Calculated properties

| Crystal | System | Method | Remark | Result |
|---|---|---|---|---|
| the aqueous equilibrium [TeO(C2H3O2)(OH)4]⁻ ⇌ [TeO2(C2H3O2)(OH)3]²⁻ + H⁺ | ligand, in any protonation state: acetate | r²SCAN-D4/SMD//B3LYP-D4 with 12 explicit outer waters | the same calculation in ωB97M-V/SMD missed its lab check; the method's mean absolute error on like measurements is 2.6 log units | pKa at 25 °C 7.0 |
| adsorbed Si<sub>3</sub>H<sub>8</sub> reacting with adsorbed F to give adsorbed SiH<sub>3</sub>SiH<sub>2</sub>SiH<sub>2</sub> plus adsorbed HF on the Si-terminated (10-12) surface of TaSi<sub>2</sub> precovered with 15.7 F per nm² | 1.53 nm² cell | rev-vdW-DF2 | not checked against measurements; the surface itself rearranges; the layer rearranges into a lower form than its reference; an adsorbed state may be short-lived; it may split as it lands; the layer rearranges into a higher form than its reference, and a lower one may exist; the layer has a lower arrangement that the search missed; the search may have missed a lower arrangement of the layer; may include a further rebuilding of the surface | reaction energy (each species adsorbed separately) 1.53 eV |